Simulation summary

Formula & Symmetry & Case & Functional & Electron work function [eV] \\
\hline
Pd$_{6}$Ag$_{2}$S(311) surface & No. 225 & - & DFT (r2SCAN) & 4.85 \\
Dy$_{2}$Ir$_{2}$Sn(010) surface & No. 15 & - & DFT (r2SCAN) & 3.65 \\
TiIr$_{3}$Al$_{2}$(110) surface & No. 123 & - & DFT (r2SCAN) & 4.86 \\
Hf2Ti3Ge4 & P21/c & (30-2) surface & DFT (r2SCAN) & 3.99 \\